r2SCAN with a full core hole predicts that an O atom (neighbours Ga at 1.83 Å (which has 4 O), Ga at 2.01 Å (6 O), In at 2.11 Å (5 O)) in amorphous InGaO_x (In/Ga = 1/1) (defect-free, quenched sample 5, 1 eV broadening, energy scale calibrated to ZnO's measured peak) (remark: such values missed their lab check; a learned potential made the glass) has an E_peak (O K-edge XAS, peak 5 of 5) of 542.5 eV. r2SCAN with a full core hole gives an O atom (neighbours Zn at 1.94 Å (which has 4 O), Zn at 1.97 Å (5 O), In at 2.04 Å (6 O)) in amorphous multicomponent oxide with In, Ga and Zn cations in a mole ratio of 2:2:1 (defect-free, quenched sample 8, 1 eV broadening, energy scale calibrated to ZnO's measured peak) (remark: such values missed their lab check; a learned potential made the glass) an E_peak (O K-edge XAS, peak 5 of 6) of 543.3 eV and an E_peak (O K-edge XAS, peak 6 of 6) of 546.5 eV. r2SCAN with a full core hole predicts that an O atom (neighbours Ga at 1.80 Å (which has 4 O), Ga at 2.04 Å (5 O), In at 2.14 Å (6 O)) in amorphous In-Ga-Zn oxide (In:Ga:Zn = 1:4:1) (defect-free, quenched sample 1, 1 eV broadening, energy scale calibrated to ZnO's measured peak) (remark: such values missed their lab check; a learned potential made the glass) has an E_peak (O K-edge XAS, peak 5 of 5) of 545.1 eV.